Simulation summary

gaseous GaMe2(GeH3) / PBE0-D3(BJ) / Ga-C distance (centre to ligand): 1.962 Å / Ga-Ge distance (centre to ligand): 2.436 Å / intrinsic atomic orbital charge on the central Ga: 0.73 e / Bader charge on the central Ga: 1.07 e
fluorine adatom on free-standing single-layer 1T-PtS2 / r²SCAN+rVV10 (remark: not checked against measurements) / binding energy of the free neutral atom to the sheet (positive if bound): 1.80 eV